Computed values

Q: What does r²SCAN give for orthorhombic NbK3Se2Te2 in Fmm2?
A: The average electron effective mass is 1.03 m_e.

Q: What does r²SCAN give for the point defect P_O (site 4 of 4) in triclinic KSO4 in P-1 (1 in 16)?
A: The lattice parameter a is 5.104 Å, the b is 6.030 Å, the length of lattice vector c is 6.944 Å, the mean dopant–neighbour distance over the 2 closest atoms is 1.891 Å and the per-atom volume change ΔV/V0 is 9.069 %.

Q: What does r²SCAN give for tetragonal ZnMgSi2N4 in I-4?
A: The energy of mixing ΔE_mix (reference states: ZnSiN2 and MgSiN2, both in space group I-42d) is -4.707 meV per atom.

Q: What does r²SCAN give for the neutral point defect V_N in trigonal Ag3NaK2C6N6 in P-31m (36-atom cell)?
A: The theoretical width of the largest electronic gap close to EF is 1.427 eV and the theoretical energy of the lowest unoccupied state relative to the highest occupied state is 1.427 eV.

Q: What does mTASK give for the point defect N_O (site 1 of 3) in monoclinic MoSmO4Cl in C2/m (12.5% N)?
A: The net μ_spin per cell is 11 μ_B and the maximum local spin moment is 4.918 μ_B.

Q: What does HSE give for the point defect Ni_Ru in tetragonal Ru2Sc3Mg in P4/mmm (1 in 8) (remark: doubtful: it includes the strain energy of another functional's geometry)?
A: The ΔE_sub is 0.50 eV.

Task: estimate the r²SCAN result for the point defect Al_Cd (site 1 of 2) in trigonal HgCdMgS3 in P3m1 (1 in 8).
Answer: lattice parameter a 4.120 Å, length of lattice vector c 20.07 Å, mean dopant–neighbour distance over the 4 closest atoms 2.303 Å and per-atom volume change ΔV/V0 -0.305 %

Task: estimate the optB88-vdW result for a (100) surface slab of Ga2Sc4O (about 8 Å thick (on the ordered crystal's own axes), with Lu for the outermost Sc).
Answer: density of states N(E) averaged over approximately EF ± 0.2 eV 0.671 states/eV per atom

Q: What does GGA-PBEsol give for a neutral C vacancy (next to 6 Ti) in HfTi4C2N3 in R3m (40-atom cell)?
A: The density of states N(E) averaged over approximately EF ± 0.4 eV is 0.332 states/eV per atom.

Q: What does HSE give for orthorhombic CuAg5Mg2 in Pbam?
A: The density of states N(E) averaged over approximately EF ± 0.4 eV is 0.241 states/eV per atom.

Task: estimate the vdW-DF-C09 result for rhombohedral Pt2PdCoSe6 in R-3.
Answer: density of states N(E) averaged over approximately EF ± 0.4 eV 0.513 states/eV per atom and energy of mixing ΔE_mix (reference states: CoPd3Se6 and CoPt3Se6, both in space group R-3) -39.99 meV per atom

Task: estimate the mBEEF result for the neutral point defect V_Au in rhombohedral AuRh4Ti3 in R-3m (32-atom cell).
Answer: density of states N(E) averaged over approximately EF ± 0.4 eV 0.662 states/eV per atom

Task: estimate the HSEsol result for the tetragonal NiPtCo3Fe5 (110) surface in P4mm (5.8 Å film) (remark: doubtful: it includes the strain energy of another functional's geometry).
Answer: E_surf 2.57 J/m^2

Q: What does BEEF-vdW give for the point defect Al_Sn (next to 1 Ag and 5 Sb) in orthorhombic Sn5AgSb4 in Fmmm (1 in 15)?
A: The density of states N(E) averaged over approximately EF ± 0.4 eV is 0.489 states/eV per atom.

Q: What does PET-MAD-S 1.6 (machine-learned potential) give for monoclinic Pb4SSe2Te in C2/m (remark: without LO-TO splitting)?
A: The top zone-centre optical mode is 169 1/cm.

Q: What does rev-vdW-DF2 give for monoclinic Si2S in P2_1/m (remark: doubtful: it relaxed to a cell whose proportions differ from the given one's by over 8%)?
A: The G_VRH is 28.86 GPa, the Hill-averaged Young's modulus is 69.54 GPa and the Hill-averaged Poisson ratio is 0.205.